Relaxed structures from a DFT study of the reaction AlH3(N(CH3)3)* → AlH3* + N(CH3)3* on Rh(111) precovered with 11.9 Al per nm²

They can include metastable forms and reference structures, such as a clean host or a free molecule. Learned potentials proposed many of the starting structures, and made any amorphous part.

A slab (Al12Rh64), relaxed in rev-vdW-DF2 with the first 32 atoms held:
76
Lattice="10.7803 0 0 -5.3901 9.336 0 0 0 27.5" pbc="T T F"
Rh 0 1.556 6
Rh 2.695 1.556 6
Rh 5.39 1.556 6
Rh 8.085 1.556 6
Rh -1.347 3.89 6
Rh 1.347 3.89 6
Rh 4.043 3.89 6
Rh 6.738 3.89 6
Rh -2.695 6.224 6
Rh 0 6.224 6
Rh 2.695 6.224 6
Rh 5.39 6.224 6
Rh -4.043 8.558 6
Rh -1.348 8.558 6
Rh 1.348 8.558 6
Rh 4.043 8.558 6
Rh 1.347 0.778 8.2
Rh 4.043 0.778 8.2
Rh 6.738 0.778 8.2
Rh 9.433 0.778 8.2
Rh 0 3.112 8.2
Rh 2.695 3.112 8.2
Rh 5.39 3.112 8.2
Rh 8.085 3.112 8.2
Rh -1.347 5.446 8.2
Rh 1.347 5.446 8.2
Rh 4.043 5.446 8.2
Rh 6.738 5.446 8.2
Rh -2.695 7.78 8.2
Rh 0 7.78 8.2
Rh 2.695 7.78 8.2
Rh 5.39 7.78 8.2
Rh -0.001 0.004 10.377
Rh 2.688 0.005 10.377
Rh -1.344 2.344 10.356
Rh 1.343 2.339 10.381
Rh 4.031 2.344 10.354
Rh 6.734 2.337 10.354
Rh -0.003 4.672 10.371
Rh 2.69 4.671 10.37
Rh 5.395 4.665 10.365
Rh 8.073 4.665 10.361
Rh -4.047 7.009 10.358
Rh -1.349 7.007 10.363
Rh 1.342 6.997 10.365
Rh 4.034 7.006 10.364
Rh -0.009 9.334 10.355
Rh 2.695 9.334 10.356
Rh -0.037 1.572 12.648
Rh 2.715 1.571 12.643
Rh 5.404 1.553 12.561
Rh 8.054 1.552 12.568
Rh -1.387 3.903 12.591
Rh 1.339 3.907 12.632
Rh 4.061 3.902 12.592
Rh 6.73 3.888 12.647
Rh -2.729 6.218 12.561
Rh 5.403 6.217 12.568
Rh -4.051 8.562 12.618
Rh -1.353 8.56 12.622
Rh 1.339 8.591 12.562
Rh 4.029 8.562 12.615
Rh -0.021 6.248 12.665
Rh 2.698 6.248 12.664
Al 2.727 0.003 14.609
Al 10.737 0.001 14.609
Al 6.724 0.796 14.569
Al 1.345 2.334 14.636
Al 4.372 2.43 14.581
Al 9.098 2.425 14.581
Al -0.102 4.661 14.618
Al 2.789 4.667 14.621
Al 6.725 5.466 14.55
Al -1.566 6.956 14.601
Al 4.243 6.965 14.604
Al 1.341 7.241 14.599
